First-principles data

| crystal | space group | case | theory | remark | calculated band gap [eV] | measured |
|---|---|---|---|---|---|---|
| YGe₃ | #63 | under uniaxial strain of +2% in the [010] direction, other dimensions fixed | DFT-HSE06 | - | 0.00 | - |
| AlBN₂ | #115 | uniaxially strained by -4.5% along [100] | SCAN+rVV10 | - | 2.58 | - |
| Cu3YAl2O6 | C2/m | - | DD-r²SCANH | - | 3.77 | - |
| NaZnTeH | R-3m | - | DFT (LDA) | - | 1.89 | - |
| K₅H₄I | #71 | - | DFT-r2SCAN | - | 3.90 | - |
| SrCd₅Se₆ | #12 | - | optB88-vdW | - | 0.43 | - |
| W₄AuSnC₂ | #187 | - | r²SCAN+SOC | - | 0.00 | - |
| NiCd3O4 | Pmmm | - | DFT-HSE06 | - | 1.13 | - |
| 3R-InSe | - | - | r²SCAN+D3(BJ) | - | 0.83 | band gap 1.25 eV (γ, single crystal, 298 K, PL peak energy, exfoliated multilayer flake about 20 nm thick, photoluminescence) |
| Sr₃N₂ | #12 | - | DFT-HSE06 | - | 1.59 | - |
| HgP₂ | #33 | uniaxially strained by -1.5% along [001] | r²SCAN+D4+SOC | - | 1.51 | - |
| PbSiGe₂ | #25 | using the SnSiGe₂ cell parameters | HISS | doubtful | 0.35 | - |
| NbRuRhCu | #47 | using the NbRuNiCu cell parameters | HSEsol | - | 0.00 | - |
| BaSrPdAl | #160 | - | DFT-HSE06 | - | 0.00 | - |
| TiSi₂C₃ | #119 | uniaxially strained by -0.75% along [001] | r²SCAN0 | - | 2.57 | - |
| ordered In₀.₅Al₀.₅Bi | #122 | using the InGaBi₂ cell parameters | DFT-HSE06 | - | 0.00 | - |
| MgBeGe₂P₄ | #82 | using the MgBeSn₂P₄ cell parameters | DFT-HSE06 | - | 1.66 | - |
| low-pressure Mg₃BN₃ | - | - | DFT-HSE06 | - | 2.52 | - |
| CsKLi2Sn2S4 | Cm | - | vdW-DF-cx | - | 1.27 | - |
| Sn2PtS3Se3 | Cm | +1% biaxial strain in the (001) plane | rVV10 | - | 0.38 | - |
| Y3Zn2CdIn6 | C2/m | - | LDA (VWN) | - | 0.00 | - |
| LiZnSO₄F | #15 | - | evGW@r²SCAN | - | 8.98 | - |
| NaScO2 | P63/mmc | - | DFT-r2SCAN | - | 4.52 | - |
| cubic Ca₂Ge | - | (001) in-plane biaxial strain of +1.5%, no out-of-plane cell relaxation | DFT-HSE06 | - | 1.01 | - |